[HSE06 on r2SCAN geometries] amorphous InGaZnO_x (In/Ga/Zn molar ratio 1/1/2), Zn atom (neighbours O at 1.98, 1.99 and 2.01 Å; H at 1.67 Å; nearest metal Zn at 2.73 Å; 1.67 Å from the defect) at an O vacancy holding one H (charge +1; as H on metal; the missing O was bonded to 1 In, 1 Ga and 2 Zn; nearest metals Zn at 1.9 Å, Zn at 1.9 Å, In at 2.3 Å, Ga at 2.9 Å and Ga at 3.6 Å) (remark: such values missed their lab check; a learned potential made the glass): C_Q(⁶⁷Zn) = 23.4 MHz, electric-field-gradient (EFG) asymmetry η = 0.28
[LAK on r2SCAN geometries] amorphous InGaZnO4 of low density (5.53 g/cm³), Zn atom (bonded to 4 O; 3.14 Å from the defect) at an O vacancy holding one H (charge -1; as H on metal; the missing O was bonded to 2 In and 1 Ga; nearest metals In at 1.9 Å, Ga at 1.9 Å, In at 2.1 Å, Zn at 3.9 Å and Zn at 3.9 Å) (remark: such values missed their lab check; a learned potential made the glass; metals trap two of the electrons, and in HSE06 such forms are almost never as stable as charge +1; the sign means little, as η is near 1): C_Q(⁶⁷Zn) = 22.6 MHz
[r²SCAN] amorphous ternary oxide containing indium and zinc in a mole ratio of 1 to 3, Zn atom (bonded to 4 O; 3.92 Å from the defect) at an O vacancy (charge 0; the missing O was bonded to 1 In and 3 Zn; nearest metals Zn at 1.6 Å, Zn at 1.8 Å, In at 1.9 Å, Zn at 3.1 Å and Zn at 3.2 Å) (remark: such values missed their lab check; a learned potential made the glass; it may ionize in a larger cell): C_Q(⁶⁷Zn) = 27.6 MHz, electric-field-gradient (EFG) asymmetry η = 0.42
[HSE06 on r2SCAN geometries] amorphous In-Ga-Zn oxide (In:Ga:Zn = 2:1:1), Zn atom (bonded to 4 O; 3.80 Å from the defect) at interstitial H (charge -1; as H on metal; nearest metals Zn at 1.7 Å, In at 2.0 Å, Ga at 2.7 Å, In at 3.2 Å and In at 3.3 Å) (remark: such values missed their lab check; a learned potential made the glass; usually not the lowest form at this charge): C_Q(⁶⁷Zn) = 17.5 MHz
[LAK on r2SCAN geometries] amorphous InGaZnO_x (In/Ga/Zn molar ratio 5/1/3), Zn atom (bonded to 4 O; 3.73 Å from the defect) at an O vacancy holding one H (charge +1; as H on metal; the missing O was bonded to 2 In, 1 Ga and 1 Zn; nearest metals In at 2.0 Å, In at 2.2 Å, Zn at 2.5 Å, Ga at 2.8 Å and Zn at 3.6 Å) (remark: such values missed their lab check; a learned potential made the glass; the structure isn't a minimum in HSE06): C_Q(⁶⁷Zn) = 18.1 MHz
[LAK on r2SCAN geometries] amorphous InGaZnO_x (In/Ga/Zn molar ratio 2/1/2), Zn atom (bonded to 4 O; 3.39 Å from the defect) at interstitial H (charge +1; as a hydroxyl; nearest metals In at 2.6 Å, In at 2.7 Å, Zn at 2.7 Å, Zn at 2.8 Å and Zn at 3.0 Å) (remark: such values missed their lab check; a learned potential made the glass): C_Q(⁶⁷Zn) = 24.8 MHz
[HSE06 on r2SCAN geometries] amorphous ternary oxide containing indium and zinc in a mole ratio of 1 to 2, Zn atom (bonded to 4 O; 2.79 Å from the defect) at interstitial H (charge -1; as H on metal; nearest metals Zn at 1.6 Å, In at 1.9 Å, Zn at 2.7 Å, Zn at 2.8 Å and Zn at 2.8 Å) (remark: such values missed their lab check; a learned potential made the glass; the structure isn't a minimum in HSE06; usually not the lowest form at this charge): C_Q(⁶⁷Zn) = -18.8 MHz
[HSE06 on r2SCAN geometries] amorphous ternary oxide containing gallium and zinc in a mole ratio of 1 to 5, Zn atom (bonded to 3 O; to 4 O without the defect; 2.53 Å from the defect) at an O vacancy (charge +2; the missing O was bonded to 1 Ga and 2 Zn; nearest metals Zn at 2.0 Å, Ga at 2.0 Å, Zn at 2.5 Å, Zn at 3.2 Å and Ga at 3.2 Å) (remark: such values missed their lab check; a learned potential made the glass): C_Q(⁶⁷Zn) = 55.6 MHz
[LAK on r2SCAN geometries] amorphous InGaZnO_x (In/Ga/Zn molar ratio 5/1/6), Zn atom (bonded to 4 O; 3.16 Å from the defect) at an O vacancy holding one H (charge -1; as H on metal; the missing O was bonded to 1 In, 1 Ga and 1 Zn; nearest metals Ga at 1.6 Å, In at 2.2 Å, Zn at 2.9 Å, In at 3.3 Å and In at 3.5 Å) (remark: such values missed their lab check; a learned potential made the glass; it may ionize in a larger cell; metals trap two of the electrons, and in HSE06 such forms are almost never as stable as charge +1; the sign means little, as η is near 1): C_Q(⁶⁷Zn) = 10.9 MHz
[r²SCAN] amorphous InGaZnO_x (In/Ga/Zn molar ratio 3/1/2), Zn atom (bonded to 4 O; to 5 O without the defect; 3.44 Å from the defect) at an O vacancy (charge +2; the missing O was bonded to 2 In and 1 Ga; nearest metals Ga at 2.4 Å, In at 2.6 Å, Ga at 3.2 Å, In at 3.3 Å and Zn at 3.4 Å) (remark: such values missed their lab check; a learned potential made the glass): C_Q(⁶⁷Zn) = -29.1 MHz, electric-field-gradient (EFG) asymmetry η = 0.60
[HSE06 on r2SCAN geometries] amorphous In-Zn oxide (In:Zn = 1:5), Zn atom (bonded to 5 O; 3.23 Å from the defect) at interstitial H (charge +1; as a hydroxyl; nearest metals Zn at 2.4 Å, Zn at 2.4 Å, Zn at 2.4 Å, Zn at 2.5 Å and Zn at 2.5 Å) (remark: such values missed their lab check; a learned potential made the glass): C_Q(⁶⁷Zn) = 18.2 MHz
[LAK on r2SCAN geometries] amorphous In-Ga-Zn oxide (In:Ga:Zn = 1:1:4), Zn atom (bonded to 5 O; 2.67 Å from the defect) at an O vacancy holding two H (charge +2; as one H on metal and a hydroxyl; the missing O was bonded to 2 Ga and 1 Zn; nearest metals Ga at 1.8 Å, Zn at 1.9 Å, Ga at 2.0 Å, Ga at 3.2 Å and Ga at 3.4 Å) (remark: such values missed their lab check; a learned potential made the glass): C_Q(⁶⁷Zn) = 9.0 MHz
[LAK on r2SCAN geometries] amorphous InGaZnO_x (In/Ga/Zn molar ratio 3/1/1), Zn atom (bonded to 4 O; 3.71 Å from the defect) at an O vacancy holding two H (charge +2; as one H on metal and a hydroxyl; the missing O was bonded to 3 In and 1 Ga; nearest metals Ga at 1.7 Å, In at 2.3 Å, In at 2.6 Å, In at 2.9 Å and In at 3.3 Å) (remark: such values missed their lab check; a learned potential made the glass): C_Q(⁶⁷Zn) = 36.4 MHz
[HSE06 on r2SCAN geometries] amorphous InGaZnO_x (In/Ga/Zn molar ratio 1/3/2), Zn atom (bonded to 4 O; to 5 O without the defect; 2.26 Å from the defect) at an O vacancy holding one H (charge +1; as H on metal; the missing O was bonded to 1 Ga and 3 Zn; nearest metals Ga at 1.7 Å, Zn at 2.1 Å, Zn at 2.1 Å, Zn at 2.3 Å and Ga at 3.0 Å) (remark: such values missed their lab check; a learned potential made the glass): C_Q(⁶⁷Zn) = -37.4 MHz
[LAK on r2SCAN geometries] amorphous InGaZnO_x (In/Ga/Zn molar ratio 2/1/3), Zn atom (bonded to 4 O; 3.42 Å from the defect) at an O vacancy (charge 0; the missing O was bonded to 2 In, 1 Ga and 1 Zn; nearest metals Ga at 1.7 Å, In at 2.1 Å, In at 2.4 Å, Zn at 2.7 Å and Zn at 2.9 Å) (remark: such values missed their lab check; a learned potential made the glass; it may ionize in a larger cell): C_Q(⁶⁷Zn) = -12.7 MHz
[HSE06 on r2SCAN geometries] amorphous InGaZnO_x (In/Ga/Zn molar ratio 1/3/6), Zn atom (bonded to 4 O; 3.56 Å from the defect) at an O vacancy (charge +2; the missing O was bonded to 1 Ga and 2 Zn; nearest metals Zn at 1.9 Å, Ga at 2.4 Å, Zn at 2.5 Å, Ga at 2.8 Å and Zn at 3.6 Å) (remark: such values missed their lab check; a learned potential made the glass): C_Q(⁶⁷Zn) = 28.2 MHz